Computed values

formula & space group & system & theory & DOS within ~0.4 eV of E$_F$ [states/eV per atom] \\
\hline
YScSe2 & P4/mmm & Cl substituting for Se (next to 2 Sc and 4 Y), 1 in 16 & HSE06 & 0.501 \\